DFT results

When a H<sub>i</sub> center in triclinic Bi<sub>3</sub>In<sub>4</sub>S<sub>10</sub> (P-1) is calculated with hybrid DFT (HSE06), the (+1/-1) CTL above the VBM is 1.37 eV and the (+1/-1) CTL below the CBM is 0.20 eV.
When the (010) surface of KSbS2 (C2/c) (ending in K over Sb) is calculated with r2SCAN+rVV10, the Δz of surface K (positive away from the slab center) is -0.01 Å.
We ran DFT (r2SCAN) on the orthorhombic Mn<sub>3</sub>B(021) surface (Cmcm) (terminated by Mn over MnB) and found that its E<sub>vac</sub> − E<sub>F</sub> is 4.10 eV.
We ran DFT (r2SCAN) on a random alloy of ZnGeAs1.25P0.75 (I-42d) and found that its formation energy from the elements is -0.25 eV atom⁻¹.